Calculations on Ga₄AlBN₂As₄ (space group Cm, no. 8) with WC yield a near-Fermi-level density of states (DOS, window half-width ≈ 0.4 eV) of 0.084 states/eV per atom.
With MS1, we obtain for HfTaPt₁₀ (space group C2/m, no. 12) (-3% equibiaxial strain in (001)) a near-Fermi-level density of states (DOS, window half-width ≈ 0.4 eV) of 0.726 states/eV per atom.
With GGA-PBEsol, we obtain for Zr3TaV4Ge4 (space group I4mm) a near-Fermi-level density of states (DOS, window half-width ≈ 0.4 eV) of 0.491 states/eV per atom, a G_H of 76.51 GPa, a polycrystalline Young's modulus (Hill) of 200.0 GPa, a C11 of 370.6 GPa, a C12 of 40.83 GPa and a C13 of 98.60 GPa.
Calculations on ordered Nb₂CSe₀.₅S₀.₅Te (space group Cm, no. 8) with rVV10 yield a near-Fermi-level density of states (DOS, window half-width ≈ 0.4 eV) of 0.299 states/eV per atom, a highest Γ-point phonon frequency of the simulation cell of 564.2 cm⁻¹ and a ΔE_mix vs. P3m1 Nb₂CSTe and P3m1 Nb₂CSeTe of 0.661 meV atom⁻¹.
With HSE06, we obtain for V3Mo (space group C2/m) a near-Fermi-level density of states (DOS, window half-width ≈ 0.4 eV) of 0.832 states/eV per atom.
Calculations on AuZnAl4 (space group I41/amd) (on the lattice of NiZnAl4) with r2SCAN+rVV10 yield a near-Fermi-level density of states (DOS, window half-width ≈ 0.4 eV) of 0.196 states/eV per atom.
With r²SCAN, we obtain for NbSiSe (space group P4/nmm, no. 129) a near-Fermi-level density of states (DOS, window half-width ≈ 0.4 eV) of 0.413 states/eV per atom.
With r2SCAN+rVV10, we obtain for Ba2Y2AsP (space group Imma) a near-Fermi-level density of states (DOS, window half-width ≈ 0.4 eV) of 0.830 states/eV per atom.
With HSE06, we obtain for Pt₂Mg₃In (space group Pn-3m, no. 224) (remark: doubtful) a near-Fermi-level density of states (DOS, window half-width ≈ 0.4 eV) of 0.355 states/eV per atom and a ΔE_mix vs. Fm-3m PtIn₂ and Fm-3m PtMg₂ of -19.51 meV atom⁻¹.
With LDA, we obtain for LaBi2As (space group C2/m) a near-Fermi-level density of states (DOS, window half-width ≈ 0.4 eV) of 0.534 states/eV per atom.
Calculations on Ba2Pd2Ag (space group C2/m) with vdW-DF-cx yield a near-Fermi-level density of states (DOS, window half-width ≈ 0.4 eV) of 0.480 states/eV per atom.
With rSCAN, we obtain for NbMoPt₆ (space group P-6m2, no. 187) a near-Fermi-level density of states (DOS, window half-width ≈ 0.4 eV) of 0.620 states/eV per atom.
Calculations on WInO₄ (space group P2₁/c, no. 14) (-2.4% [100] uniaxial strain) with HSE06 yield a near-Fermi-level density of states (DOS, window half-width ≈ 0.4 eV) of 0.317 states/eV per atom, an energy relative to the unstrained structure of 3.280 meV atom⁻¹ and a uniaxial stress (tension positive) of -3.613 GPa.
Calculations on YRh₂AlGa (space group Fmm2, no. 42) with LDA yield a near-Fermi-level density of states (DOS, window half-width ≈ 0.4 eV) of 0.491 states/eV per atom.
With LDA, we obtain for ordered Zn₀.₅Cd₀.₅S (space group P4/mmm, no. 123) a near-Fermi-level density of states (DOS, window half-width ≈ 0.4 eV) of 0.211 states/eV per atom and a highest Γ-point phonon frequency of the simulation cell of 301.6 cm⁻¹.
With GGA-PBEsol, we obtain for La₂NiZnB (space group P4/mmm, no. 123) a near-Fermi-level density of states (DOS, window half-width ≈ 0.4 eV) of 0.849 states/eV per atom and a highest Γ-point phonon frequency of the simulation cell of 744.9 cm⁻¹.
With HSE06, we obtain for ordered Sc₄ZrZn₀.₅Hg₀.₅ (space group I4/mmm, no. 139) a near-Fermi-level density of states (DOS, window half-width ≈ 0.4 eV) of 0.961 states/eV per atom and a highest Γ-point phonon frequency of the simulation cell of 221.9 cm⁻¹.
With LAK, we obtain for ordered CoAl₀.₇₅Ga₀.₂₅Ge (space group I4mm, no. 107) a near-Fermi-level density of states (DOS, window half-width ≈ 0.4 eV) of 0.355 states/eV per atom, a near-E_F spin polarization of 4.35 % and a largest local magnetic moment (spin contribution) of 0.750 μB.
Calculations on CaAgIn₂ (space group Cmcm, no. 63) with r2SCAN+SOC yield a near-Fermi-level density of states (DOS, window half-width ≈ 0.4 eV) of 0.311 states/eV per atom.
With r²SCAN, we obtain for TaNbGa2 (space group Pm) a near-Fermi-level density of states (DOS, window half-width ≈ 0.4 eV) of 0.264 states/eV per atom, a highest Γ-point phonon frequency of the simulation cell of 307.5 cm⁻¹ and a ΔE_mix vs. Cmcm NbGa and Cmcm TaGa of -1.896 meV atom⁻¹.
With MS-B86bl, we obtain for Mn₃PtC (space group P-4m2, no. 115) a near-Fermi-level density of states (DOS, window half-width ≈ 0.4 eV) of 0.451 states/eV per atom and a largest local magnetic moment (spin contribution) of 3.263 μB.
With SCAN+rVV10, we obtain for B1-MoN (space group Fm-3m) a near-Fermi-level density of states (DOS, window half-width ≈ 0.4 eV) of 0.800 states/eV per atom.